At the HSE06 level, the (110) surface of Ir3Co4Pt (P4mm) (9.3 Å film) shows a magnetization M of 1.54 μB per atom.
At the EV93 level, the (100) surface of GdAlO3 perovskite (Pnma) (5.3 Å film) shows a magnetization M of 1.40 μB per atom.
According to r²SCAN, CaFe3O5 (Cmcm) has a magnetization M of 1.56 μB per atom.
At the PBEsol level, a Ti6CrGa5(001) slab (Immm) (6.0 Å thick layer) (remark: doubtful) shows a magnetization M of 0.02 μB per atom.
According to HSE06, Fe6Co5Ni (P-3m1) has a magnetization M of 2.50 μB per atom.
At the LDA+U level, an ilmenite nickel(II) titanate(11-20) slab (R-3) (10.0 Å thick layer) (remark: not the ground state) shows a magnetization M of 0.40 μB per atom.
At the r2SCAN+SOC level, Sc2V2O7 (C2/m) shows a magnetization M of 0.18 μB per atom.
At the SOGGA level, a Zr3Fe2Ir(110) slab (P4/mmm) (9.0 Å thick layer) shows a magnetization M of 0.28 μB per atom.
At the PBEsol level, the (100) surface of USiSe (I4/mmm) (5.8 Å film) shows a magnetization M of 0.64 μB per atom.
At the PBEsol+SOC level, ErFe2B2 (I4/mmm) shows a magnetization M of 0.76 μB per atom.
According to r²SCAN, a Co2BiO6(11-20) slab (P-31m) (9.7 Å thick layer) has a magnetization M of 0.27 μB per atom.
According to r²SCAN, the (110) surface of Zr5Fe4Co (P4/mmm) (8.9 Å film) has a magnetization M of 0.47 μB per atom.